At the rVV10 level, SnPb2O4 [P1] (+3% biaxial strain in the (001) plane) shows a theoretical band gap of 1.49 eV.
According to HISS, InPbSb2 [R-3m] has an atomic volume of 29.2 Å3/atom.
At the r²SCAN level, Hf2PdN [R3m] shows an atomic volume of 15.1 Å3/atom.
At the rVV10 level, W2O2Cl5F [C2/m] (remark: doubtful: the cell and its end members may not have kept one structure) shows an alloy formation enthalpy from the Cmcm parent compounds WOF3 and WOCl3 of -30.16 meV per atom.